Crystal & Method & Remark & Distance to the closest Ru atom at the transition state for the easiest surface hop [Å] & Height above the topmost atom of the clean surface at the saddle point of the lowest-barrier hop [Å] & Atoms-in-molecules (AIM) charge at the saddle point of the minimum-barrier hop [e] & Magnitude of the adatom's Hirshfeld magnetic moment (spin only) at the easiest hop's transition state [μ_B] \\
\hline
single Mo adatom on Ru(0001) with 0.25 ML Ni substituted into the top layer & r2SCAN+rVV10 & the added element's arrangement is assumed & 2.19 & 1.56 & 0.52 & 0.00 \\